L12 TiPd₃ (space group No. 221) was studied in HSE12s, where its calculated band gap equals 0.00 eV.
Within HSE06, Ru2Pt3Ag3 (space group Pmm2) is found to have a density of states within about 0.2 eV of the Fermi level of 0.392 states/eV per atom, a spin polarisation near the Fermi level of -44.87 % and a largest spin moment on one atom of 2.418 μB.
In₃Al₂Sb₃As₂ (space group No. 8) ((001) plane strained biaxially by -1%) was studied in MACE-MPA-0 (machine-learned potential), where its energy relative to the unstrained cell equals 1.351 meV/atom and its mean in-plane stress, positive in tension equals -0.712 GPa.
Within BEEF-vdW, TiMnRhGe (space group F-43m) is found to have a lowest optical phonon at the zone centre (negative if imaginary) of 208.8 cm⁻¹.